[r²SCAN molecular dynamics] monolayer of MoS2, then modified (added F: 2.9 per nm²), recoil ejection of S2MoF3 from the surface, kick along the outward normal to the group S2MoF3 as a whole, which has 2 S-Mo bonds to the surface and whose S lies 3.93 Å below the highest atom, 1.40 nm² cell at 0 K, one trajectory after a recoil of 4.113 eV: kinetic energy of the S2MoF3 along the normal (at 27.66 fs) = 3.43 eV, kinetic energy of the S2MoF3 along the normal (at 60.35 fs) = 2.28 eV, kinetic energy of the S2MoF3 along the normal (at 99.58 fs) = 1.24 eV, kinetic energy of the S2MoF3 along the normal (at 158.42 fs) = 0.59 eV